First-principles data

formula & space group & system & functional & result \\
\hline
In3GaAl2Sb6 & Cm & - & PET-OMAD-S+D3(BJ) (machine-learned potential) & elastic Debye temperature 221.4 K \\
GeBi$_4$Te$_7$ & P-3m1 & +3% biaxial strain in the (0001) plane & rev-vdW-DF2 & energy relative to the unstrained cell 11.30 meV/atom; mean in-plane stress, positive in tension 1.757 GPa \\